## ZnSb (zinc monoantimonide) (P-1)
HSE results
computed band gap with SOC: 0.00 eV
measured: ZnSb (Pbca): band gap = 0.56 eV (298 K, from conductivity slope or optical absorption edge, not stated which)

## Pd2 Pt6 V1 (C2/m)
r²SCAN results
computed band gap with SOC: 0.00 eV

## Fe3 Si1 W2 (P6<sub>3</sub>/mmc)
r²SCAN results
computed band gap with SOC: 0.00 eV

## Au3 Sb2 (Ibam)
r²SCAN results
computed band gap with SOC: 0.00 eV

## MgAuAs (P63mc)
HSE results
computed band gap with SOC: 0.00 eV

## Al7 Au3 Tb1 (R-3c)
r²SCAN results
remark: 4f levels left out
computed band gap with SOC: 0.00 eV

## Ir1 Mg1 Rh1 Ti1 (F-43m)
r²SCAN results
computed band gap with SOC: 0.00 eV

## Ir4 La8 Pd1 (C2/m)
r²SCAN results
computed band gap with SOC: 0.00 eV

## Hf1 Ti1 Zr6 (Amm2)
r²SCAN results
computed band gap with SOC: 0.00 eV

## Al2 B28 Ga1 (P1)
HSE results
computed band gap with SOC: 0.12 eV

## Ir6 Ni1 Ru2 (C2/m)
r²SCAN results
computed band gap with SOC: 0.00 eV

## Ba2 Cu2 O6 Sb1 (C2/m)
r²SCAN results
computed band gap with SOC: 0.00 eV

## Ge1 Sn2 Y4 (C2/m)
r²SCAN results
computed band gap with SOC: 0.00 eV

## Sr2HfRuO6 (Fm-3m)
r²SCAN results
computed band gap with SOC: 0.00 eV

## Co1 Sn3 (P2<sub>1</sub>/m)
r²SCAN results
computed band gap with SOC: 0.00 eV
measured: Co1 Sn3 (phase not stated): band gap = 0 eV (metallic, no gap)

## CaScPt2Ga2 (P-3m1)
r²SCAN results
computed band gap with SOC: 0.00 eV

## Sb4Te3 (R-3m)
HSE results
computed band gap with SOC: 0.12 eV

## Rh3Sb (I4/mmm)
r²SCAN results
computed band gap with SOC: 0.00 eV

## Os1 Pt3 Si4 Th2 (P-4m2)
r²SCAN results
computed band gap with SOC: 0.00 eV

## TaWSi4 (C2/m)
r²SCAN results
computed band gap with SOC: 0.00 eV

## Ir2 Ni1 Pd1 (R-3m)
r²SCAN results
computed band gap with SOC: 0.00 eV

## Nb1 Ta2 W5 (I4/mmm)
r²SCAN results
computed band gap with SOC: 0.00 eV

## SrHf4S8 (R-3m)
r²SCAN results
computed band gap with SOC: 0.00 eV

## Ca1 Ir1 Y1 (C2/m)
r²SCAN results
computed band gap with SOC: 0.00 eV

## Al1 V14 W1 (Cmmm)
r²SCAN results
computed band gap with SOC: 0.00 eV

## Cu2 La5 Pt1 (I4/mcm)
r²SCAN results
computed band gap with SOC: 0.00 eV

## SrIr2Al2 (P4/nmm)
r²SCAN results
computed band gap with SOC: 0.00 eV

## Pd3 Sn1 Sr3 (Cmcm)
r²SCAN results
computed band gap with SOC: 0.00 eV

## Al1 Ni9 Sb2 (P4/mmm)
r²SCAN results
computed band gap with SOC: 0.00 eV

## Bi1 Cs1 K1 O3 (C2/c)
HSE results
computed band gap with SOC: 0.00 eV

## MoPd4Pt5 (P4/mmm)
r²SCAN results
computed band gap with SOC: 0.00 eV

## Br6 Cu1 Fr2 Tl1 (Fm-3m)
HSE results
computed band gap with SOC: 0.00 eV